Formula & Symmetry & Case & Theory & Result & experiment \\
\hline
Mg3ZnO4 & Pm-3m & - & DFT (PBEsol) & lattice constant a 4.228 Å; density 4.445 g/cm³; mean distance to the nearest neighbour 2.114 Å; mean distance from Mg to its 6 nearest neighbours 2.114 Å & - \\
Sn₃HfS₈ & C2/m & - & r2SCAN+D3(BJ) & lattice constant a 13.41 Å; lattice constant b 3.645 Å; lattice constant c 12.69 Å; density 4.780 g/cm³; mean distance to the nearest neighbour 2.554 Å; β of the conventional cell 117.6 ° & - \\
hexagonal Ti₅Si₃ & - & - & r2SCAN meta-GGA & lattice constant a 7.447 Å; lattice constant c 5.116 Å & a = 7.461, c = 5.151 Å (D8_8) \\
MoNbN₂ & P6̄m2 & Sb_Mo, site fraction 1/9 & DFT (PBEsol) & lattice constant a 2.916 Å; lattice constant c 5.708 Å; mean distance from the doped site to its 6 nearest neighbours 2.330 Å; change in volume per atom 2.344 % & - \\
Ga₃InS₄ & P3m1 & - & PBE+D3(BJ) & lattice constant a 3.668 Å; lattice constant c 15.60 Å & - \\
Ga4TeSeS2 & R3m & - & PBE+D3(BJ) & lattice constant a 3.767 Å; lattice constant c 47.08 Å & - \\
Sr2HfTiO6 & I4/m & K substituting for Sr, 1 in 6 & DFT (PBE) & lattice constant a 5.701 Å; lattice constant c 8.112 Å; mean distance from the doped site to its 12 nearest neighbours 2.905 Å; change in volume per atom 0.822 % & - \\
HfSiO4 & I-4m2 & - & DFT (PBE) & lattice constant a 3.747 Å; lattice constant c 9.831 Å; density 6.509 g/cm³; mean distance to the nearest neighbour 1.843 Å; shortest distance between two atoms 1.755 Å & HfSiO4 (hafnon, zircon type, I41/amd): density 6.976 g/cm³ (from X-ray cell) \\